Relaxed structures from a DFT study of a free-standing (010) film of 6 cation layers cut from polar orthorhombic (Pca21) ZrO2; polar axis c, 2×1 cell, bare, doped with 1 Sr for Zr and 1 O vacancy per 54 Å² cell

They can include metastable forms, forms that only their symmetry keeps from distorting, and reference structures, such as a clean host or a free molecule. Many lattices were held, and may come from another functional. Learned potentials proposed many of the starting structures, and made any amorphous part.

A film (47 O, 1 Sr and 23 Zr atoms), relaxed in r2SCAN+rVV10:
71
Lattice="10.1693 0 0 0 5.2732 0 0 0 29.2" pbc="T T F"
O 7.267 4.446 7.02
O 10.133 4.383 7.043
O 5.023 1.412 7.218
O 2.2 1.48 7.352
Zr 8.617 3.477 8.018
Zr 1.199 0.043 8.244
Zr 6.269 0.323 8.278
Zr 3.731 2.244 8.429
O 7.445 1.957 8.895
O 2.505 3.905 9.138
O 5.105 3.903 9.173
O 10.145 1.156 9.495
O 10.088 3.771 9.513
O 7.677 4.567 9.588
O 2.545 1.156 9.843
O 5.066 1.288 9.869
Zr 1.215 2.623 10.595
Zr 6.44 2.875 10.604
Zr 3.793 4.964 10.668
Zr 9.236 5.167 10.885
O 3.11 3.191 11.599
O 8.227 3.255 11.668
O 5.587 4.473 11.691
O 0.702 4.306 11.797
O 0.37 1.584 12.157
O 3.171 0.59 12.437
O 8.079 0.648 12.355
O 5.732 1.918 12.406
Zr 3.877 2.387 13.317
Zr 1.342 0.063 13.445
Zr 6.339 0.106 13.36
Zr 8.866 2.392 13.377
O 0.008 3.753 14.343
O 2.581 3.919 14.324
O 5.113 3.792 14.407
O 7.649 3.999 14.396
O 0.014 1.146 14.664
O 5.12 1.142 14.782
O 2.564 1.323 14.759
O 7.67 1.327 14.786
Zr 1.25 2.723 15.728
Zr 6.409 2.739 15.71
Zr 3.82 5.006 15.716
Zr 8.958 5.058 15.801
O 0.696 4.575 16.615
O 3.028 3.248 16.709
O 8.213 3.258 16.748
O 5.517 4.285 16.933
O 0.391 1.802 17.338
O 5.803 1.735 17.421
O 3.228 0.545 17.46
O 8.184 0.527 17.554
Zr 4.129 2.627 18.277
Zr 1.402 0.279 18.354
Zr 8.767 2.331 18.466
Zr 6.248 0.084 18.643
O 10.151 3.911 19.068
O 2.421 1.992 19.248
O 7.547 3.821 19.532
O 4.808 4.083 19.534
O 4.995 1.37 19.797
O 0.06 1.262 19.882
O 7.616 1.179 19.984
O 2.149 4.572 20.224
Zr 9.042 4.93 20.393
Zr 1.297 2.799 20.787
Zr 3.729 0.339 21
Sr 6.082 2.878 21.35
O 9.807 3.722 21.735
O 2.644 1.864 21.886
O 5.027 4.924 22.18

A film (47 O, 1 Sr and 23 Zr atoms), relaxed in r2SCAN+rVV10:
71
Lattice="10.1693 0 0 0 5.2732 0 0 0 29.1" pbc="T T F"
O 7.253 4.413 6.982
O 10.11 4.35 7.011
O 4.991 1.38 7.177
O 2.168 1.457 7.308
Zr 8.603 3.456 7.992
Zr 1.165 0.028 8.21
Zr 6.238 0.283 8.225
Zr 3.694 2.217 8.384
O 7.42 1.922 8.826
O 2.479 3.889 9.066
O 5.086 3.867 9.122
O 10.102 1.129 9.465
O 10.066 3.758 9.495
O 7.647 4.534 9.572
O 2.503 1.135 9.805
O 5.04 1.243 9.821
Zr 6.456 2.825 10.528
Zr 1.156 2.592 10.58
Zr 3.756 4.936 10.59
Zr 9.239 5.13 10.9
O 3.044 3.151 11.498
O 8.215 3.168 11.636
O 5.507 4.326 11.685
O 0.705 4.28 11.81
O 0.284 1.526 12.107
O 5.768 1.804 12.306
O 3.226 0.482 12.399
O 8.057 0.527 12.382
Zr 3.946 2.412 13.124
Zr 6.271 0.019 13.302
Zr 8.846 2.322 13.381
Zr 1.364 0.113 13.462
O 2.324 1.869 14.231
O 10.13 3.686 14.336
O 5.008 3.765 14.434
O 7.545 3.874 14.366
O 5 1.124 14.65
O 10.131 1.082 14.715
O 7.57 1.237 14.754
O 2.481 4.353 14.819
Zr 6.3 2.622 15.666
Zr 8.834 4.967 15.731
Zr 1.273 2.735 15.816
Zr 3.954 5.152 15.951
O 0.368 4.456 16.677
O 2.748 1.318 16.79
O 7.982 3.187 16.794
O 5.359 4.013 17.009
O 5.374 1.378 17.225
O 0.259 1.733 17.359
O 2.73 3.981 17.418
O 7.967 0.511 17.473
Zr 1.35 0.135 18.246
Zr 4.012 2.585 18.282
Zr 8.727 2.246 18.437
Zr 6.248 0.02 18.696
O 10.116 3.805 19.103
O 2.477 1.652 19.282
O 4.778 4.05 19.534
O 7.517 3.747 19.579
O 5 1.366 19.756
O 0.038 1.129 19.875
O 7.601 1.088 19.963
O 2.149 4.378 20.232
Zr 9.041 4.818 20.436
Zr 1.26 2.655 20.781
Zr 3.682 0.27 20.938
Sr 6.022 2.82 21.379
O 9.812 3.579 21.757
O 2.599 1.745 21.898
O 5.037 4.933 22.118

A film (47 O, 1 Sr and 23 Zr atoms), relaxed in r2SCAN+rVV10:
71
Lattice="10.1693 0 0 0 5.2732 0 0 0 28.9" pbc="T T F"
O 7.243 4.448 6.998
O 10.108 4.406 7.035
O 4.992 1.415 7.195
O 2.166 1.496 7.345
Zr 8.596 3.486 8
Zr 1.175 0.055 8.241
Zr 6.242 0.327 8.251
Zr 3.708 2.255 8.411
O 7.422 1.96 8.863
O 2.484 3.919 9.134
O 5.079 3.908 9.146
O 10.126 1.157 9.506
O 10.071 3.77 9.501
O 7.655 4.571 9.566
O 2.526 1.173 9.835
O 5.043 1.294 9.84
Zr 1.193 2.631 10.595
Zr 6.419 2.875 10.577
Zr 3.77 4.975 10.651
Zr 9.209 5.159 10.876
O 3.075 3.207 11.597
O 8.215 3.245 11.639
O 5.57 4.478 11.65
O 0.672 4.313 11.805
O 0.364 1.597 12.179
O 8.058 0.657 12.333
O 3.144 0.587 12.43
O 5.695 1.92 12.364
Zr 6.299 0.114 13.328
Zr 3.854 2.403 13.304
Zr 1.33 0.079 13.448
Zr 8.847 2.394 13.362
O 7.623 3.982 14.307
O 0.009 3.759 14.351
O 5.072 3.803 14.355
O 2.562 3.953 14.382
O 0.006 1.16 14.715
O 5.079 1.165 14.73
O 7.625 1.315 14.739
O 2.552 1.356 14.754
Zr 6.342 2.726 15.687
Zr 3.821 5.036 15.744
Zr 8.902 5.017 15.69
Zr 1.287 2.741 15.759
O 8.25 3.221 16.632
O 5.649 4.504 16.702
O 0.635 4.567 16.666
O 3.094 3.298 16.796
O 8.191 0.57 17.442
O 5.693 1.885 17.4
O 3.137 0.665 17.46
O 0.568 1.89 17.487
Zr 1.352 0.133 18.404
Zr 6.293 0.086 18.425
Zr 8.794 2.312 18.355
Zr 3.845 2.443 18.531
O 10.074 3.864 19.196
O 7.617 3.831 19.259
O 5.102 3.883 19.428
O 2.473 3.978 19.538
O 5.128 1.191 19.701
O 2.52 1.422 19.842
O 10.145 1.164 19.875
O 7.637 1.27 19.965
Zr 1.103 2.818 20.449
Zr 8.798 4.856 20.663
Zr 6.213 2.766 20.773
Sr 3.92 5.212 21.282
O 0.199 3.986 21.757
O 7.336 4.174 21.787
O 4.671 2.723 21.902

A film (47 O, 1 Sr and 23 Zr atoms), relaxed in r2SCAN+rVV10:
71
Lattice="10.1693 0 0 0 5.2732 0 0 0 29.2" pbc="T T F"
O 10.112 4.384 7.001
O 7.262 4.458 6.979
O 4.991 1.421 7.162
O 2.169 1.5 7.286
Zr 8.611 3.503 7.993
Zr 1.162 0.079 8.194
Zr 6.242 0.332 8.212
Zr 3.688 2.258 8.367
O 7.422 1.97 8.813
O 2.48 3.935 9.02
O 5.092 3.913 9.109
O 10.096 1.182 9.455
O 10.069 3.814 9.494
O 7.649 4.587 9.576
O 2.493 1.167 9.785
O 5.038 1.285 9.801
Zr 6.461 2.875 10.505
Zr 1.158 2.641 10.571
Zr 3.757 4.972 10.556
Zr 9.251 5.185 10.906
O 3.07 3.171 11.412
O 8.221 3.205 11.632
O 5.487 4.335 11.697
O 0.742 4.345 11.791
O 0.26 1.578 12.092
O 5.808 1.816 12.253
O 3.247 0.499 12.39
O 8.094 0.539 12.435
Zr 3.998 2.486 13.059
Zr 6.251 0.064 13.31
Zr 1.409 0.221 13.423
Zr 8.824 2.375 13.378
O 2.256 2.084 14.025
O 10.122 3.793 14.317
O 4.943 3.832 14.421
O 7.513 3.887 14.359
O 4.974 1.186 14.587
O 0.015 1.171 14.793
O 7.55 1.301 14.756
O 2.392 4.547 14.926
Zr 8.889 4.987 15.564
Zr 6.179 2.667 15.692
Zr 1.432 2.8 15.819
Zr 3.938 0.033 16.039
O 3.015 1.749 16.514
O 7.727 3.531 16.933
O 0.049 4.105 16.947
O 5.312 4.095 17.001
O 5.587 1.333 17.198
O 8.355 0.806 17.26
O 0.601 1.666 17.53
O 2.619 4.33 17.459
Zr 6.741 5.195 18.194
Zr 9.01 2.527 18.261
Zr 1.146 5.221 18.441
Sr 3.978 2.713 18.573
O 7.42 1.589 19.448
O 8.067 4.063 19.46
O 2.637 0.966 19.569
O 0.339 3.603 19.563
O 5.452 4.417 19.788
O 10.152 0.978 20.214
Zr 6.565 2.964 20.697
O 2.914 3.621 20.704
Zr 3.736 0.17 21.028
O 5.112 1.675 21.077
Zr 1.447 2.322 21.105
Zr 9.311 4.57 21.076
O 7.636 3.933 22.019
O 2.427 0.999 22.221
O 0.281 3.471 22.201

A film (47 O, 1 Sr and 23 Zr atoms), relaxed in r2SCAN+rVV10:
71
Lattice="10.1693 0 0 0 5.2732 0 0 0 29.3" pbc="T T F"
O 7.263 4.432 7.016
O 10.113 4.361 7.04
O 4.99 1.394 7.202
O 2.169 1.475 7.33
Zr 8.612 3.478 8.029
Zr 1.165 0.05 8.235
Zr 6.244 0.306 8.25
Zr 3.69 2.23 8.411
O 7.425 1.944 8.848
O 2.482 3.906 9.058
O 5.095 3.885 9.148
O 10.099 1.15 9.498
O 10.072 3.782 9.533
O 7.652 4.56 9.614
O 2.495 1.135 9.827
O 5.042 1.255 9.84
Zr 6.464 2.846 10.542
Zr 1.161 2.609 10.612
Zr 3.761 4.941 10.595
Zr 9.254 5.151 10.947
O 3.08 3.134 11.441
O 8.224 3.174 11.668
O 5.492 4.302 11.738
O 0.751 4.311 11.828
O 0.258 1.54 12.132
O 5.815 1.786 12.29
O 3.258 0.453 12.438
O 8.094 0.506 12.476
Zr 4.01 2.464 13.095
Zr 6.248 0.034 13.354
Zr 8.816 2.34 13.413
Zr 1.419 0.185 13.457
O 2.248 2.066 14.026
O 10.111 3.771 14.343
O 7.509 3.858 14.399
O 4.934 3.815 14.455
O 4.978 1.17 14.625
O 0.023 1.152 14.838
O 7.552 1.27 14.801
O 2.369 4.533 15.003
Zr 8.89 4.956 15.612
Zr 6.173 2.651 15.73
Zr 1.395 2.741 15.817
Zr 3.927 0.032 16.092
O 3.035 1.8 16.515
O 7.747 3.509 16.965
O 0.086 4.091 16.979
O 5.331 4.091 17.025
O 5.585 1.329 17.246
O 8.367 0.785 17.305
O 0.61 1.652 17.566
O 2.687 4.432 17.58
Zr 6.742 5.188 18.234
Zr 9.016 2.513 18.307
Zr 1.143 5.217 18.504
Sr 3.971 2.716 18.612
O 7.422 1.581 19.487
O 8.065 4.053 19.496
O 2.615 1.001 19.643
O 0.332 3.59 19.609
O 5.449 4.416 19.822
O 10.148 0.972 20.265
Zr 6.561 2.962 20.73
O 2.902 3.635 20.75
Zr 3.728 0.179 21.075
O 5.109 1.677 21.113
Zr 9.302 4.564 21.119
Zr 1.448 2.322 21.162
O 7.624 3.931 22.056
O 2.435 1.009 22.284
O 0.271 3.476 22.25

A film (47 O, 1 Sr and 23 Zr atoms), relaxed in r2SCAN+rVV10:
71
Lattice="10.1693 0 0 0 5.2732 0 0 0 29.3" pbc="T T F"
O 10.055 4.419 7.037
O 7.191 4.485 7.019
O 4.946 1.445 7.223
O 2.123 1.518 7.355
Zr 8.541 3.51 8.012
Zr 1.125 0.073 8.238
Zr 6.194 0.356 8.281
Zr 3.657 2.279 8.434
O 7.37 1.989 8.887
O 2.43 3.936 9.136
O 5.031 3.938 9.175
O 10.072 1.177 9.495
O 10.013 3.795 9.502
O 7.599 4.595 9.591
O 2.475 1.185 9.841
O 4.999 1.325 9.879
Zr 1.142 2.649 10.584
Zr 6.367 2.904 10.606
Zr 3.723 4.994 10.669
Zr 9.159 5.186 10.883
O 3.044 3.224 11.599
O 8.175 3.245 11.641
O 5.52 4.501 11.696
O 0.639 4.334 11.777
O 0.293 1.609 12.148
O 3.119 0.636 12.433
O 8.005 0.635 12.375
O 5.669 1.956 12.436
Zr 3.807 2.447 13.342
Zr 1.294 0.093 13.414
Zr 6.221 0.144 13.385
Zr 8.789 2.386 13.358
O 10.106 3.766 14.322
O 2.492 3.955 14.288
O 7.545 3.964 14.336
O 5.009 3.873 14.44
O 10.13 1.155 14.67
O 2.5 1.344 14.746
O 5.043 1.216 14.847
O 7.59 1.306 14.788
Zr 8.895 5.014 15.649
Zr 1.237 2.735 15.749
Zr 6.334 2.746 15.707
Zr 3.675 5.047 15.801
O 2.929 3.357 16.647
O 0.549 4.56 16.632
O 8.232 3.263 16.666
O 5.46 4.386 16.949
O 8.377 0.477 17.532
O 2.984 0.65 17.528
O 0.503 1.913 17.471
O 6.157 1.861 17.503
Zr 1.225 0.093 18.345
Zr 6.499 0.07 18.366
Zr 8.767 2.326 18.39
Sr 4.021 2.704 18.583
O 9.998 3.815 19.273
O 7.453 3.747 19.42
O 5.138 0.869 19.662
O 2.384 4.254 19.763
O 0.107 1.161 19.883
O 7.72 1.18 20.051
Zr 1.197 2.853 20.631
O 4.899 3.625 20.781
Zr 8.856 4.769 20.753
O 2.693 1.58 20.967
Zr 4.124 0.189 21.171
Zr 6.448 2.479 21.173
O 0.238 4.004 21.854
O 7.672 3.763 22.01
O 5.441 1.139 22.281

A film (47 O, 1 Sr and 23 Zr atoms), relaxed in r2SCAN+rVV10:
71
Lattice="10.1693 0 0 0 5.2732 0 0 0 29.2" pbc="T T F"
O 10.057 4.341 7.031
O 7.195 4.404 7.01
O 4.957 1.373 7.209
O 2.129 1.43 7.342
Zr 8.544 3.428 8.002
Zr 1.13 5.265 8.233
Zr 6.198 0.28 8.269
Zr 3.66 2.199 8.42
O 7.38 1.907 8.886
O 2.433 3.854 9.119
O 5.037 3.86 9.162
O 10.079 1.092 9.501
O 10.012 3.705 9.495
O 7.604 4.514 9.583
O 2.479 1.101 9.825
O 5.002 1.247 9.862
Zr 1.152 2.568 10.58
Zr 6.368 2.83 10.598
Zr 3.73 4.915 10.658
Zr 9.157 5.101 10.873
O 3.072 3.133 11.565
O 8.17 3.178 11.658
O 0.653 4.269 11.75
O 5.537 4.434 11.683
O 0.31 1.557 12.166
O 3.119 0.552 12.415
O 8.047 0.56 12.403
O 5.682 1.871 12.412
Zr 3.812 2.342 13.316
Zr 1.264 0.027 13.404
Zr 6.256 0.067 13.375
Zr 8.786 2.333 13.385
O 2.48 3.846 14.201
O 10.108 3.733 14.325
O 5.039 3.776 14.393
O 7.557 3.908 14.382
O 10.131 1.119 14.7
O 2.489 1.195 14.728
O 5.053 1.136 14.818
O 7.587 1.262 14.815
Zr 1.276 2.684 15.708
Zr 6.312 2.698 15.744
Zr 3.713 4.943 15.696
Zr 8.916 4.967 15.703
O 3.118 3.065 16.403
O 8.242 3.211 16.697
O 0.635 4.483 16.669
O 5.613 4.439 16.828
O 8.352 0.553 17.515
O 0.59 1.827 17.488
O 3.123 0.14 17.572
O 5.919 1.918 17.652
Zr 1.306 0.138 18.435
Zr 6.456 0.156 18.371
Zr 8.909 2.378 18.411
Sr 3.918 3.039 18.528
O 0.023 3.872 19.311
O 7.715 3.923 19.313
O 2.49 1.538 19.625
O 7.557 1.405 19.944
O 5.263 4.628 19.911
O 10.141 1.241 20.03
O 2.434 4.228 20.221
Zr 6.451 3.075 20.734
Zr 8.963 4.937 20.736
Zr 1.198 2.743 20.941
Zr 3.452 0.568 21.032
O 4.853 1.97 21.067
O 0.029 3.994 21.932
O 7.446 4.201 21.923
O 2.193 1.519 22.19

A film (47 O, 1 Sr and 23 Zr atoms), relaxed in r2SCAN+rVV10:
71
Lattice="10.1693 0 0 0 5.2732 0 0 0 29.3" pbc="T T F"
O 7.313 4.29 7.009
O 5.061 1.325 7.143
O 0.019 4.164 7.107
O 2.226 1.324 7.274
Zr 8.643 3.369 8.085
Zr 6.283 0.208 8.209
Zr 1.213 5.218 8.245
Zr 3.727 2.141 8.327
O 7.416 1.865 8.868
O 2.539 3.806 9.105
O 5.119 3.795 9.122
O 10.108 1.041 9.439
O 7.706 4.518 9.548
O 0.012 3.687 9.673
O 2.528 1.075 9.772
O 5.025 1.166 9.767
Zr 6.378 2.754 10.531
Zr 1.236 2.427 10.648
Zr 3.776 4.884 10.628
Zr 9.22 5.019 10.956
O 2.946 3.174 11.632
O 8.073 3.263 11.615
O 5.495 4.343 11.685
O 0.351 1.184 12.002
O 8.005 0.75 12.222
O 3.057 0.528 12.329
O 5.636 1.778 12.258
O 0.281 3.828 12.354
Zr 8.917 2.392 13.232
Zr 6.37 0.013 13.297
Zr 3.948 2.349 13.282
Zr 1.37 5.22 13.518
O 7.922 4.054 14.243
O 5.31 3.688 14.404
O 2.777 3.873 14.391
O 0.063 1.305 14.51
O 5.118 1.028 14.628
O 2.587 1.305 14.591
O 7.672 1.36 14.677
O 0.415 4.156 15.289
Zr 6.542 2.72 15.793
Zr 3.862 5.081 15.762
Zr 8.908 5.264 15.801
Zr 1.515 2.481 15.919
O 8.18 3.454 16.715
O 3 1.193 17.002
O 5.313 4.223 16.975
O 0.182 1.63 17.148
O 2.666 3.768 17.092
O 5.596 1.672 17.233
O 7.96 0.725 17.424
Zr 4.044 2.622 18.275
Sr 1.515 0.148 18.631
Zr 6.225 0.064 18.571
Zr 8.854 2.344 18.578
O 10.071 3.847 19.341
O 7.566 3.853 19.262
O 4.853 1.167 19.571
O 5.013 3.859 19.594
O 2.572 2.092 19.672
O 7.437 1.307 19.918
O 9.976 1.359 20.104
Zr 8.777 4.937 20.716
O 2.441 4.565 20.801
Zr 6.219 2.776 20.881
Zr 1.118 3.011 21.052
Zr 3.461 0.954 21.269
O 7.162 4.232 21.752
O 9.949 4.105 22.004
O 5.067 1.825 22.12
O 2.077 1.843 22.291

A film (47 O, 1 Sr and 23 Zr atoms), relaxed in r2SCAN+rVV10:
71
Lattice="10.1693 0 0 0 5.2732 0 0 0 29" pbc="T T F"
O 0.386 4.091 7.001
O 2.48 1.328 7.089
O 5.308 1.401 7.126
O 7.694 4.334 7.402
Zr 9.185 3.29 8.122
Zr 1.37 0.119 8.155
Zr 3.831 2.239 8.218
Zr 6.379 0.241 8.265
O 5.104 3.951 8.931
O 0.12 1.642 8.978
O 7.662 1.807 9.033
O 2.53 3.838 9
O 10.034 4.419 9.554
O 2.594 1.238 9.682
O 5.089 1.269 9.672
O 7.295 4.632 10.333
Zr 6.341 2.797 10.45
Zr 8.94 0.688 10.544
Zr 1.353 2.747 10.621
Zr 3.831 5.003 10.571
O 9.669 2.539 11.345
O 2.047 4.434 11.516
O 4.751 3.379 11.596
O 7.359 1.838 11.859
O 4.349 0.706 12.173
O 9.586 0.207 12.349
O 1.916 1.824 12.33
Sr 6.479 5.078 12.977
Zr 1.403 5.266 13.346
Zr 9.08 2.212 13.37
Zr 3.912 2.253 13.407
O 7.859 3.624 14.23
O 0.205 3.656 14.208
O 2.708 3.866 14.23
O 5.207 3.549 14.371
O 7.841 1.024 14.625
O 0.166 1.125 14.67
O 2.668 1.101 14.687
O 5.184 1.075 14.667
Zr 6.585 2.468 15.528
Zr 3.999 4.873 15.637
Zr 1.391 2.633 15.714
Zr 9.059 4.837 15.662
O 8.441 3.046 16.578
O 3.178 3.099 16.633
O 0.788 4.421 16.6
O 5.659 4.027 16.836
O 5.961 1.468 17.214
O 3.335 0.413 17.37
O 8.37 0.385 17.396
O 0.704 1.696 17.37
Zr 4.328 2.333 18.117
Zr 9.047 2.155 18.346
Zr 1.529 0.072 18.424
Zr 6.472 5.071 18.413
O 0.156 3.761 19.148
O 7.809 3.62 19.17
O 2.768 1.76 19.428
O 5.178 0.947 19.505
O 5.235 3.601 19.499
O 0.191 1.096 19.856
O 7.763 1.093 19.865
O 2.531 4.426 20.134
Zr 8.988 4.71 20.587
Zr 1.355 2.79 20.741
Zr 6.456 2.501 20.763
Zr 3.706 0.673 21.001
O 7.447 3.946 21.654
O 0.104 3.872 21.801
O 2.358 1.645 21.999
O 5.222 1.581 21.971

A film (47 O, 1 Sr and 23 Zr atoms), relaxed in r2SCAN+rVV10:
71
Lattice="10.1693 0 0 0 5.2732 0 0 0 29" pbc="T T F"
O 10.042 4.337 7.03
O 7.175 4.358 6.988
O 4.924 1.327 7.197
O 2.103 1.419 7.352
Zr 8.534 3.397 7.986
Zr 6.179 0.239 8.247
Zr 1.114 5.246 8.241
Zr 3.649 2.17 8.418
O 7.362 1.871 8.859
O 2.423 3.837 9.144
O 5.017 3.821 9.149
O 10.07 1.08 9.5
O 10.008 3.684 9.489
O 7.591 4.478 9.545
O 2.468 1.093 9.841
O 4.987 1.207 9.846
Zr 1.136 2.559 10.591
Zr 6.358 2.789 10.577
Zr 3.712 4.889 10.663
Zr 9.127 5.087 10.853
O 3.018 3.127 11.615
O 8.134 3.21 11.64
O 5.502 4.389 11.657
O 0.607 4.253 11.785
O 7.957 0.631 12.249
O 0.285 1.546 12.181
O 3.06 0.518 12.437
O 5.632 1.844 12.386
Zr 3.861 2.334 13.315
Zr 1.258 0.048 13.395
Zr 8.728 2.333 13.357
Zr 6.256 5.266 13.363
O 10.104 3.771 14.344
O 7.602 3.902 14.318
O 4.955 3.787 14.384
O 2.45 3.851 14.359
O 4.972 0.991 14.711
O 7.626 1.153 14.674
O 10.147 1.182 14.725
O 2.476 1.236 14.792
Zr 3.727 4.949 15.63
Zr 8.852 5.005 15.612
Zr 1.219 2.699 15.676
Sr 6.27 2.56 16.01
O 3.214 2.948 16.672
O 0.698 4.548 16.683
O 8.416 3.424 16.823
O 5.418 4.595 17.148
O 8.034 0.824 17.421
O 0.552 1.883 17.482
O 3.108 0.009 17.662
Zr 1.256 0.201 18.388
Zr 8.937 2.469 18.431
Zr 3.841 3.435 18.474
Zr 6.434 0.268 18.564
O 5.492 2.109 18.676
O 0.013 3.965 19.324
O 7.688 4.008 19.337
O 2.749 1.886 19.461
O 0.079 1.296 20.003
O 2.485 4.381 20.031
O 5.118 4.551 19.981
O 7.674 1.418 20.08
Zr 6.4 2.979 20.746
Zr 8.947 4.975 20.788
Zr 3.588 0.754 20.896
Zr 1.235 2.852 20.851
O 5.078 1.804 21.608
O 0.128 4.063 21.918
O 7.471 4.141 21.883
O 2.215 1.555 22.012

A film (47 O, 1 Sr and 23 Zr atoms), relaxed in r2SCAN+rVV10:
71
Lattice="10.1693 0 0 0 5.2732 0 0 0 29.1" pbc="T T F"
O 2.696 0.794 7.001
O 5.529 0.838 7.087
O 0.278 3.713 7.07
O 7.728 3.745 7.273
Zr 1.518 4.868 8.028
Zr 4.045 1.73 8.092
Zr 9.141 2.878 8.326
Zr 6.577 4.967 8.259
O 2.693 3.293 8.68
O 0.261 1.189 8.957
O 5.38 3.367 9.001
O 7.816 1.255 9.099
O 2.791 0.773 9.614
O 5.281 0.819 9.646
O 0.328 3.895 9.655
O 7.937 3.823 9.975
Zr 1.673 2.383 10.373
Zr 9.248 0.206 10.536
Zr 6.4 2.397 10.517
Zr 4.059 5.176 11.053
O 0.255 1.639 11.588
O 2.972 3.463 11.576
O 7.627 1.022 11.768
O 5.744 4.101 11.765
O 5.106 1.504 12.066
O 10.027 4.514 12.107
O 2.692 0.896 12.234
Sr 8.872 2.698 13.084
Zr 1.073 0.144 13.404
Zr 6.346 0.195 13.363
Zr 3.688 2.484 13.412
O 2.498 4.122 14.263
O 5.025 3.843 14.357
O 7.547 4.222 14.395
O 4.975 1.21 14.597
O 10.162 3.986 14.585
O 10.138 1.299 14.663
O 7.503 1.405 14.678
O 2.471 1.492 14.748
Zr 6.41 2.835 15.638
Zr 3.694 5.172 15.739
Zr 1.133 2.879 15.815
Zr 8.894 5.23 15.79
O 2.907 3.448 16.718
O 8.124 3.397 16.694
O 5.346 4.361 16.916
O 0.532 4.703 16.853
O 5.612 1.774 17.203
O 3.016 0.774 17.422
O 0.358 1.982 17.448
O 8.052 0.747 17.506
Zr 4.05 2.671 18.194
Zr 6.198 0.137 18.475
Zr 1.235 0.388 18.549
Zr 8.761 2.498 18.472
O 7.517 3.971 19.28
O 10.026 4.073 19.309
O 2.491 2.101 19.521
O 4.913 1.289 19.561
O 4.955 3.94 19.576
O 7.484 1.438 19.977
O 10.078 1.425 19.972
O 2.256 4.748 20.241
Zr 8.706 5.045 20.719
Zr 6.176 2.848 20.852
Zr 1.074 3.121 20.869
Zr 3.433 1.007 21.075
O 7.171 4.268 21.776
O 10.006 4.217 21.933
O 4.947 1.905 22.046
O 2.086 1.953 22.099
